DFT results

We ran LAK on r2SCAN geometries on C2/m β-Ga2O3 with 1.67% V substitution on the Ga sublattice (6.3×10²⁰ dopants/cm³) (periodic array of neutral dopants, site beside 6 O, at the undoped r2SCAN lattice, no spin-orbit coupling) (remark: not checked against measurements) and found that its theoretical mean energy of the second-lowest majority-spin impurity band in the gap (above the valence band edge) is 2.23 eV, its theoretical bottom of the second-lowest majority-spin impurity band in the gap (above the valence band edge) is 2.23 eV, its theoretical top of the second-lowest majority-spin impurity band in the gap (above the valence band edge) is 2.24 eV, its filling of the second-lowest majority-spin impurity band in the gap is 100 %, its share on V of the second-lowest majority-spin impurity band in the gap is 85 % and its share on V's neighbors of the second-lowest majority-spin impurity band in the gap is 10 %.

We ran r2SCAN on r2SCAN+rVV10 geometries on HfS2 (P-3m1) with V on 11.1% of the Hf sites (1.7×10²¹ cm⁻³) (bulk layered crystal, periodic array of neutral dopants, at the undoped r2SCAN+rVV10 lattice, no spin-orbit coupling) (remark: not checked against measurements; the valence band edge is ill-defined) and found that its theoretical mean energy of the second-lowest majority-spin impurity band in the gap (above the valence band edge) is 0.65 eV, its theoretical bottom of the second-lowest majority-spin impurity band in the gap (above the valence band edge) is 0.55 eV, its theoretical top of the second-lowest majority-spin impurity band in the gap (above the valence band edge) is 0.68 eV, its filling of the second-lowest majority-spin impurity band in the gap is 0.0 %, its share on V of the second-lowest majority-spin impurity band in the gap is 79 % and its share on V's neighbors of the second-lowest majority-spin impurity band in the gap is 10 %.

When 2H-MoS2 (P63/mmc) doped on the S site to F/(F + S) = 6.25% (2.3×10²¹ cm⁻³) (bulk layered crystal, periodic array of neutral dopants, at the undoped r2SCAN+rVV10 lattice, site symmetry m, no spin-orbit coupling) is calculated with TASK on r2SCAN+rVV10 geometries (remark: not checked against measurements; another form is close in energy, and other methods may prefer it), the theoretical mean energy of the second-lowest majority-spin impurity band in the gap (above the valence band edge) is 1.20 eV, the theoretical bottom of the second-lowest majority-spin impurity band in the gap (above the valence band edge) is 0.92 eV, the theoretical top of the second-lowest majority-spin impurity band in the gap (above the valence band edge) is 1.55 eV, the filling of the second-lowest majority-spin impurity band in the gap is 0.0 %, the share on F of the second-lowest majority-spin impurity band in the gap is 5 % and the share on F's neighbors of the second-lowest majority-spin impurity band in the gap is 77 %.

When AlSb (space group F-43m) doped with 2.7×10²⁰ cm⁻³ O occupying 1.56% of the Sb sublattice (periodic array of neutral dopants, at the undoped r2SCAN+rVV10 lattice, site symmetry 3m, no spin-orbit coupling) is calculated with LAK on r2SCAN geometries (remark: not checked against measurements), the theoretical mean energy of the second-lowest majority-spin impurity band in the gap (above the valence band edge) is 1.45 eV, the theoretical bottom of the second-lowest majority-spin impurity band in the gap (above the valence band edge) is 1.22 eV, the theoretical top of the second-lowest majority-spin impurity band in the gap (above the valence band edge) is 1.61 eV, the filling of the second-lowest majority-spin impurity band in the gap is 0.0 %, the share on O of the second-lowest majority-spin impurity band in the gap is 4 % and the share on O's neighbors of the second-lowest majority-spin impurity band in the gap is 27 %.

When Mn-substituted 4H-SiC (P63mc, 2.78% of Si atoms replaced, dopant density 1.3×10²¹ cm⁻³) (periodic array of neutral dopants, site beside 4 C (quasi-cubic), at the undoped r2SCAN lattice, site symmetry 3m, no spin-orbit coupling) is calculated with HSE06 on r2SCAN geometries (remark: not checked against measurements; another form is close in energy, and other methods may prefer it), the theoretical mean energy of the second-lowest majority-spin impurity band in the gap (above the valence band edge) is 1.71 eV, the theoretical bottom of the second-lowest majority-spin impurity band in the gap (above the valence band edge) is 1.41 eV, the theoretical top of the second-lowest majority-spin impurity band in the gap (above the valence band edge) is 1.86 eV, the filling of the second-lowest majority-spin impurity band in the gap is 25 %, the share on Mn of the second-lowest majority-spin impurity band in the gap is 36 % and the share on Mn's neighbors of the second-lowest majority-spin impurity band in the gap is 34 %.

We ran TASK on r2SCAN geometries on C-doped AlN (P63mc, 2.78% of Al sites substituted, 1.3×10²¹ cm⁻³) (periodic array of neutral dopants, at the undoped r2SCAN lattice, site symmetry m, no spin-orbit coupling) (remark: not checked against measurements) and found that its theoretical mean energy of the second-lowest majority-spin impurity band in the gap (above the valence band edge) is 2.99 eV, its theoretical bottom of the second-lowest majority-spin impurity band in the gap (above the valence band edge) is 2.93 eV, its theoretical top of the second-lowest majority-spin impurity band in the gap (above the valence band edge) is 3.05 eV, its filling of the second-lowest majority-spin impurity band in the gap is 100 %, its share on C of the second-lowest majority-spin impurity band in the gap is 51 % and its share on C's neighbors of the second-lowest majority-spin impurity band in the gap is 26 %.